When the Ba-Ag-Au-Zn compound Ba2Ag4AuZn3 (space group No. 115) is calculated with r²SCAN, the plasma frequency is 4.63 eV, the rms Fermi velocity is 6.65 ×10⁵ m/s, the resistivity times mean free path is 16.4 ×10⁻¹⁶ Ω m², the lowest plasma frequency is 3.97 eV, the highest plasma frequency is 4.93 eV and the resistivity times mean free path along best axis is 14.9 ×10⁻¹⁶ Ω m².
When the Ir-Au-In compound IrAuIn4 (space group No. 123) is calculated with r²SCAN, the plasma frequency is 6.68 eV, the rms Fermi velocity is 9.55 ×10⁵ m/s, the resistivity times mean free path is 10.9 ×10⁻¹⁶ Ω m², the lowest plasma frequency is 6.42 eV, the highest plasma frequency is 6.81 eV and the resistivity times mean free path along best axis is 10.5 ×10⁻¹⁶ Ω m².